First-principles data

Li<sub>2</sub>Ag<sub>2</sub>Cl<sub>3</sub>Br(11-20) slab (R3m), film 9.5 angstroms in thickness
functional: PBEsol
mean distance to the nearest neighbour: 2.414 Å
distance between the film's outermost nuclei: 9.290 Å
shortest distance between two atoms: 2.282 Å

VWSi<sub>4</sub> (vanadium tungsten silicide) (Cmmm), (100) surface, film 11.2 angstroms in thickness
functional: PBEsol
surface energy: 2.45 J/m2

TiNbC2 (R-3m), neutral Ti-on-Nb antisite, 28-atom cell, from the pure elements
functional: r²SCAN+rVV10
remark: doubtful: it includes the strain energy of another functional's geometry
formation energy: -0.71 eV

4H-Ag (P63/mmc), (0001) surface, 16.5 Å film
functional: SCC-DFTB (tight binding)
density of states within about 0.2 eV of the Fermi level: 0.343 states/eV per atom